When SnTiSe4 (P-3m1, #164) (+1.5% isotropic strain within the (0001) plane) is calculated with PBE, the density of states within about 0.2 eV of the Fermi energy is 0.205 states/eV per atom. We ran LAK on Zr2Mo3C3Sn2 (P3m1) (at 12 GPa) and found that its density of states within about 0.2 eV of the Fermi energy is 0.551 states/eV per atom. We ran PBE on PbGe3 (P-6m2) (on the lattice of SnGe3) and found that its density of states within about 0.2 eV of the Fermi energy is 0.140 states/eV per atom. When Ta2Nb4CN2 (C2) (+1% uniaxial strain along [001]) is calculated with PBE, the density of states within about 0.2 eV of the Fermi energy is 0.335 states/eV per atom, the strain energy per atom is 1.400 meV atom⁻¹ and the stress along the uniaxial loading direction (positive for tension) is 3.462 GPa. When MoNb2TaC3 (R3m, #160) is calculated with PBE, the density of states within about 0.2 eV of the Fermi energy is 0.223 states/eV per atom. When rock-salt HfC (Fm-3m) (-1.6% biaxial strain in the (001) plane) is calculated with r2SCAN, the density of states within about 0.2 eV of the Fermi energy is 0.130 states/eV per atom. We ran WC on nickel monoboride (NiB) (P6_3/mmc, #194) (+2% isotropic strain within the (0001) plane) and found that its density of states within about 0.2 eV of the Fermi energy is 0.553 states/eV per atom and its average band velocity magnitude at E_F is 3.756 10⁵ m/s. We ran r2SCAN on Mn2FeNi (P4mm) and found that its density of states within about 0.2 eV of the Fermi energy is 0.925 states/eV per atom, its average band velocity magnitude at E_F is 2.516 10⁵ m/s, its electron spin polarization in an energy window around E_F is 30.63 % and its maximum local spin moment is 2.907 μ_B.